DFT results

According to ωB97M-V without VV10//ωB97X-D3(BJ), gaseous NbCl4(OtBu) (name: (tert-butoxo)tetrachloroniobium) (remark: not checked against measurements) has an isotropic static electronic polarizability of 23.6 Å^3.